Q: What does GGA-PBEsol give for Al4CuMg (space group C2/m) (fixed MgAgAl4 cell) (remark: without LO-TO splitting)?
A: The highest zone-center phonon is 314 cm⁻¹.

Task: estimate the PET-MAD-S 1.6 (machine-learned potential) result for In4Al3P6Bi (space group Cm) (remark: without LO-TO splitting).
Answer: highest zone-center phonon 430 cm⁻¹